Simulation summary

1. Hf0.5Zr0.5O2 in the antipolar Pbca phase with Si substituting on 3.12% of cation sites and uncompensated V_O on 3.12% of O sites, stress-free, one quasi-random Zr16Hf15SiO62 cell: GGA-PBEsol (remark: not checked against measurements; an electronic state is unsure) total energy relative to the ferroelectric orthorhombic phase (Pca21) -0.2 meV per formula unit
2. ZrO2:Ca,W (6.25 and 6.25 cat%, respectively) in the monoclinic P21/c phase, stress-free, one quasi-random Zr28Ca2W2O64 cell: r2SCAN meta-GGA (remark: not checked against measurements) total energy relative to the ferroelectric orthorhombic phase (Pca21) -38.3 meV per formula unit
3. antipolar orthorhombic (Pbca) ZrO2 with Mg on 6.25% of the cation sites and Mo on 6.25% of the cation sites, stress-free, one quasi-random Zr28Mg2Mo2O64 cell: GGA-PBEsol (remark: not checked against measurements) total energy relative to the ferroelectric orthorhombic phase (Pca21) -4.0 meV per formula unit
4. monoclinic (P21/c) Hf0.75Zr0.25O2 with Mg on 6.25% of the cation sites and compensating vacancies on 3.12% of the O sites, stress-free, one quasi-random Hf23Zr7Mg2O62 cell: r2SCAN meta-GGA (remark: not checked against measurements) total energy relative to the ferroelectric orthorhombic phase (Pca21) -60.4 meV per formula unit
5. tetragonal (P42/nmc) Hf0.5Zr0.5O2 co-doped with 6.25 at.% Ge and 6.25 at.% Ce (cation basis), stress-free, one quasi-random Hf14Zr14Ge2Ce2O64 cell: GGA-PBEsol (remark: the same calculation in r2SCAN+rVV10 missed its lab check) total energy relative to the ferroelectric orthorhombic phase (Pca21) -33.7 meV per formula unit
6. lanthanum-substituted tetragonal HfO2 (P42/nmc) with a cation doping level of 12.5%, a compensating vacancy concentration of 3.12% of O sites and sequential dopant filling of adjacent cation layers parallel to (010) of the ferroelectric phase, stress-free, Hf28La4O62 cell: r2SCAN meta-GGA (remark: the same calculation in r2SCAN+rVV10 missed its lab check; the tetragonal cell is distorted, and is tetragonal only on average) total energy relative to the ferroelectric orthorhombic phase (Pca21) -6.4 meV per formula unit
7. La,V:HfO2, orthorhombic Pbcn, 3.12% La + 3.12% V on cation sites, stress-free, one quasi-random Hf30LaVO64 cell: r2SCAN meta-GGA (remark: not checked against measurements) total energy relative to the ferroelectric orthorhombic phase (Pca21) 4.5 meV per formula unit
8. HfO2:Y,P (6.25 and 6.25 cat%, respectively) in the monoclinic P21/c phase, stress-free, one quasi-random Hf28Y2P2O64 cell: DFT-LDA (remark: not checked against measurements) total energy relative to the ferroelectric orthorhombic phase (Pca21) -51.4 meV per formula unit
9. tetragonal HfO2 (P42/nmc) whose cation sites are 12.5% La and 6.25% Si and whose O sites are 3.12% vacant for charge compensation, stress-free, one quasi-random Hf26La4Si2O62 cell: HSE06 on r2SCAN+rVV10 geometries (remark: the same calculation in r2SCAN+rVV10 missed its lab check; the tetragonal cell is distorted, and is tetragonal only on average) total energy relative to the ferroelectric orthorhombic phase (Pca21) -53.9 meV per formula unit
10. nonpolar orthorhombic Pbcn HfO2 co-doped with 3.12% Y on the cation sublattice and 1.56% H on the anion sublattice, stress-free, one quasi-random Hf31YO63H cell: HSE06 on r2SCAN+rVV10 geometries (remark: not checked against measurements) total energy relative to the ferroelectric orthorhombic phase (Pca21) 8.3 meV per formula unit
11. Hf0.5Zr0.5O2 + 6.25 at.% La + 3.12 at.% W (cation basis), orthorhombic Pbca, antipolar, stress-free, one quasi-random Zr15Hf14La2WO64 cell: GGA-PBEsol (remark: not checked against measurements) total energy relative to the ferroelectric orthorhombic phase (Pca21) -13.3 meV per formula unit
12. antipolar orthorhombic (Pbca) Hf0.5Zr0.5O2 with Sc on 9.38% of the cation sites and P on 9.38% of the cation sites, stress-free, one quasi-random Hf13Zr13Sc3P3O64 cell: HSE06 on r2SCAN+rVV10 geometries (remark: not checked against measurements) total energy relative to the ferroelectric orthorhombic phase (Pca21) 61.7 meV per formula unit
13. antipolar o-HfO2 (Pbca) with 6.25% Na cation substitution compensated by 4.69% vacancies on the O sublattice, stress-free, one quasi-random Hf30Na2O61 cell: HSE06 on r2SCAN+rVV10 geometries (remark: not checked against measurements) total energy relative to the ferroelectric orthorhombic phase (Pca21) -8.1 meV per formula unit
14. antipolar Hf0.5Zr0.5O2 (orthorhombic, Pbca, No. 61) with cation-site occupancies of 6.25% La and 3.12% Ce and a compensating O-site vacancy fraction of 1.56%, stress-free, one quasi-random Zr15Hf14La2CeO63 cell: DFT-LDA (remark: not checked against measurements) total energy relative to the ferroelectric orthorhombic phase (Pca21) -6.0 meV per formula unit
15. Si,Ti:HfO2, orthorhombic Pbcn, 3.12% Si + 3.12% Ti on cation sites, stress-free, one quasi-random Hf30SiTiO64 cell: r2SCAN+rVV10 (remark: not checked against measurements) total energy relative to the ferroelectric orthorhombic phase (Pca21) 33.0 meV per formula unit
16. ZrO2:Ge,Sn (6.25 and 6.25 cat%, respectively) in the monoclinic P21/c phase, stress-free, one quasi-random Zr28Ge2Sn2O64 cell: r2SCAN+rVV10 (remark: not checked against measurements) total energy relative to the ferroelectric orthorhombic phase (Pca21) -20.5 meV per formula unit